First-principles data

r²SCAN+U predicts that V6O13 (space group No. 8) has a formation energy of -2.41 eV per atom. When V6O13 (C2/m) is measured, the formation enthalpy is -1062 kcal/mol (298 K).
r²SCAN gives Li2ZnNb4O12 (space group No. 1) a formation energy of -2.70 eV per atom.
r²SCAN+rVV10 predicts that TlTeI3 (space group P21/c) has a formation energy of -0.32 eV per atom.
HSE gives perovskite GdGaO3 a formation energy of -2.77 eV per atom.
r²SCAN gives ZrTa2N (space group No. 139) a formation energy of -0.96 eV per atom.
r²SCAN+rVV10 gives β-TaON (space group P21/c) a formation energy of -2.24 eV per atom.
r²SCAN gives Ca2AlNbO6 (space group P21/c) a formation energy of -3.30 eV per atom.
r²SCANh gives CuIn3Sb2Te2 (space group P-4m2) a formation energy of -0.35 eV per atom.
HSE predicts that ZnSb4O9 (space group No. 13) has a formation energy of -1.29 eV per atom.
optB86b-vdW gives HfSiTe (space group No. 129) a formation energy of -0.72 eV per atom.
r²SCAN0 gives NiAs-type BaO a formation energy of -2.73 eV per atom. Experimentally, BaO (cubic, Fm-3m) has a formation enthalpy of -558.1 kJ/mol (293 K).
r²SCAN predicts that MoPt4 (space group I4/m) has a formation energy of -0.28 eV per atom.
HSE06+D3 predicts that ZnInAsS (space group No. 160) has a formation energy of -0.52 eV per atom.
r²SCAN gives Er2Mg2Ru (space group No. 139) a formation energy of -0.32 eV per atom.
r²SCAN+rVV10 predicts that BiCuP2S6 (space group No. 148) has a formation energy of -0.35 eV per atom.
r²SCAN+rVV10 gives YCo2Si2 (space group No. 139) a formation energy of -0.78 eV per atom.
r²SCAN gives OsGa (space group No. 221) a formation energy of 0.08 eV per atom.
HSE predicts that Sn2MoO6 (space group No. 136) has a formation energy of -1.72 eV per atom.
r²SCAN predicts that W18O49 (space group No. 10) has a formation energy of -2.30 eV per atom. Experimentally, it has a formation enthalpy of -13800 kJ/mol (monoclinic).
HSE gives MgGeAs2 (space group No. 122) a formation energy of -0.34 eV per atom.
r²SCAN gives YRh4Ga3 (space group No. 166) a formation energy of -0.79 eV per atom.
r²SCAN predicts that B2 MnZn (space group No. 221) has a formation energy of -0.11 eV per atom.
HSE gives PbSc2S4 (space group No. 62) a formation energy of -1.70 eV per atom.
r²SCAN gives Ni2Se (space group No. 63) a formation energy of -0.19 eV per atom.